- NbN on nitride planes Al·Ga·Al·Ga·Al·Ga·Al·Ga·Al·Ga·Al on GaN at +0% strain, In in channel plane 5: LDA (remark: planes in order from the GaN) 2DEG sheet density 6.91 10¹²/cm², mean barrier height ⟨ΦB⟩ 1.19 eV, minimum buckling height of the nitride planes 0.54 Å, two-dimensional electron gas (2DEG) depth 9.60 Å, subband level spacing ΔE_sub 0.811 eV
- TiN-gated GaN with an 8-monolayer nitride barrier (layer sequence 7×Al, 1×Ga) and In in channel monolayer 2 at strain ε = −2.4%: PBE (remark: planes in order from the GaN) 2DEG sheet density 18.7 10¹²/cm², mean barrier height ⟨ΦB⟩ 1.93 eV, minimum buckling height of the nitride planes 0.61 Å, two-dimensional electron gas (2DEG) depth 3.80 Å, subband level spacing ΔE_sub 1.04 eV